First-principles data

| Crystal | Symmetry | System | Functional | Remark | Result |
|---|---|---|---|---|---|
| trigonal MgZr2N3 | P-3m1 | - | r²SCAN+rVV10, for the best-conducting or the mean polarisation | above a zero of ε1 at 1.47 eV that is too damped to count | lowest plasmon energy for the electric field along the most conductive direction or averaged over directions 13.18 eV |
| rhombohedral Sn2Te3 | R-3m | - | r²SCAN+rVV10 | - | bulk modulus K 34 GPa |
| Sn4GePI | I-4 | - | r²SCANh | - | net magnetic moment μ 0.0 μB per atom |
| tetragonal MgTiTeO6 | P4_2nm | - | r²SCAN+U | - | E_f -2.4 eV atom⁻¹ |
| rhombohedral LaY3Rh3PtSbTe3(11-20) surface | R3m | - | r²SCAN+rVV10 | - | valence band maximum below the vacuum level 3.4 eV |
| Ge2As2S7 | Pba2 | - | r²SCAN | - | volumetric mass density 2.27 g/cm^3; cohesive energy (E_coh) 3.39 eV atom⁻¹ |
| tetragonal PbTe3(001) surface | P4/mmm | - | r²SCAN+rVV10 | - | surface energy 0.4 J/m^2 |
| orthorhombic CdZnSbAs | Pca2_1 | - | r²SCAN | - | bulk modulus K 55 GPa |
| hexagonal Mn5Si3(0001) surface | P6_3/mcm | - | r²SCAN | - | surface energy 1.7 J/m^2 |
| Zr2Nb4In | I4/mmm | - | anisotropic Eliashberg theory in r²SCAN | - | r2SCAN superconducting critical temperature from the anisotropic Eliashberg equations 12.8 K |
| VFe2Al3 | P-3m1 | (11-21) surface | r²SCAN | - | workfunction 4.4 eV |
| monoclinic AgMn4O8 | Cm | temperature: 300 | HSE | without scattering by spins, k-mesh untested | highest principal lattice thermal conductivity at room temperature from the Peierls–Boltzmann equation with the HSE06 hybrid functional 31.14 W m⁻¹ K⁻¹; isotopically pure mean κL at room temperature (HSE06, BTE) 14.15 W m⁻¹ K⁻¹; BTE-calculated a-axis lattice thermal conductivity κL at room temperature at the HSE06 level 4.82 W m⁻¹ K⁻¹; lattice thermal conductivity κb at room temperature from HSE06 BTE calculations 31.14 W m⁻¹ K⁻¹; BTE-predicted c-direction phonon thermal conductivity κph at room temperature in HSE06 5.94 W m⁻¹ K⁻¹ |
| majindeite (Mg2Mo3O8) | - | - | Boltzmann equation in r²SCAN+U | - | coherence fraction κC/κL at room temperature (r2SCAN+U, BTE) 1.90 %; ratio of maximum to minimum directional lattice thermal conductivity at room temperature from the Boltzmann transport equation with r2SCAN+U 1.87; lattice thermal conductivity along the least conductive direction at room temperature (BTE, r2SCAN+U) 12.07 W m⁻¹ K⁻¹; r2SCAN+U BTE mode-averaged phonon linewidth normalized by frequency at room temperature 0.80 %; r2SCAN+U direction-averaged lattice thermal conductivity κL at room temperature 19.1 W m⁻¹ K⁻¹ |
| rhombohedral K8Pd6SiSe12F6 | R-3m | - | HSE | - | net magnetic moment μ 0.0 μB per atom |
| rhombohedral AgHCl2 | R3m | - | r²SCAN+rVV10 | - | V/N 22 Å^3/atom |
| hexagonal CdI | P6_3/mmc | temperature: 600, bands: hse06, carriers: holes, doping: 19 | perturbation theory (r²SCAN) | - | optical dielectric constant (AMSET input) 5.2 |